With PET-OMAD-S (machine-learned potential), we obtain for BaZn2Al5 in Immm a V/N of 19.6 A^3/atom. Calculations on a (110) slab of TiNiAl₂ in P4/mmm (4.0 Å thick film) with PBEsol yield a computed band gap E_g of 0.00 eV. Calculations on NbMoW₄CN₅ in Pm with PET-MAD-S 1.6 (machine-learned potential) yield a G_H of 129.5 GPa, an E_Hill of 340.1 GPa, a highest Γ-point phonon frequency of the simulation cell of 591.4 cm⁻¹, a mixing enthalpy with respect to Pm NbW₅CN₅ and Pm NbMo₅CN₅ of -6.432 meV per atom, a Poisson's ratio (Hill) of 0.313 and a longitudinal sound speed in the polycrystalline material of 5.938 km/s. Calculations on Ta₅NbS₈ in Pm with LDA (remark: doubtful: it includes the strain energy of another functional's geometry) yield a mixing enthalpy with respect to P63/m Nb₃S₄ and P63/m Ta₃S₄ of -2.285 meV per atom. Calculations on a (100) slab of TlPbBr₃ in Cmcm (8.7 Å thick film) with LDA yield an IP of 6.34 eV. With HISS+SOC, we obtain for a (100) slab of BaRhPtIn₂ in P4/nmm (9.3 Å thick film) (remark: doubtful: it includes the strain energy of another functional's geometry) a γ_surf of 0.90 J/m2. With PBEsol, we obtain for the (100) surface of Sr3Cr2O8 in C2 (4.3 Å film) an electron affinity χ of 2.61 eV. With r²SCAN, we obtain for Na on the Al site (NaAl) in B8 AlAs (1 out of 18) a length of lattice vector a of 3.764 angstrom, a c-axis length of 5.964 angstrom, an average nearest-neighbor distance at the 6-coordinate dopant site of 2.727 angstrom and an atomic volume change ΔΩ/Ω_0 of 1.157 %. Calculations on Al on the Pt site (AlPt) in TaPt in Pmma (1 out of 16) with PBEsol yield an average DOS within approximately ±0.4 eV of the Fermi level of 0.725 states/eV per atom. With PBEsol, we obtain for a (101̄0) slab of β-Cr₂N in P3̄1m (16.3 Å thick film) an average DOS within approximately ±0.2 eV of the Fermi level of 0.973 states/eV per atom. With optB88-vdW, we obtain for a neutral missing Zn atom (VZn) in RhZnSb in F4̄3m (24-atom supercell, referenced to the pure elements) (remark: doubtful: it includes the strain energy of another functional's geometry) a ΔE_f of 0.81 eV. Calculations on neutral antisite Ni on the Cl sublattice (NiCl) in KNiRhCl₆ in P312 (calculated in a cell of 27 atoms) with PBEsol yield an average outward breathing displacement of the defect's nearest neighbours of 0.078 angstrom and a greatest distance moved by any host atom of 0.357 angstrom.